Simulation summary

| Crystal | Symmetry | System | Theory | Surface energy [J/m²] |
|---|---|---|---|---|
| Co2ZnSn4 | R-3m | (10-11) surface, 3.6 Å film | r²SCAN+rVV10 | 1.09 |
| (001)-oriented tetragonal Ca4In2O surface | #141 | film 13.7 angstroms in thickness | r²SCAN+D3(BJ) | 0.94 |
| (11-20)-oriented rhombohedral NaF3 surface | #166 | film 7.4 angstroms in thickness | r2SCAN | 0.27 |
| (010)-oriented monoclinic CoAu5In4 surface | #8 | film 4.4 angstroms in thickness | r2SCAN | 0.83 |